Lu4Te3S3 (Pm)
functional: vdW-DF2
remark: doubtful: the cell and its end members may not have kept one structure
ΔH_mix relative to Lu2Te3 (P21/m) and Lu2S3 (P21/m): 33.91 meV/atom